Calculated properties

K2EuSiSe5 (P21/c)
functional: vdW-DF-cx
local spin moment on Eu: 6.74 Bohr magnetons

fergusonite LaNbO4
functional: DFT-PBE
high-frequency relative permittivity: 4.60